Simulation summary

When H6 Pb1 Sr1 (R-3, #148) is calculated with HSE (remark: doubtful), the calculated smallest direct gap is 1.981 eV.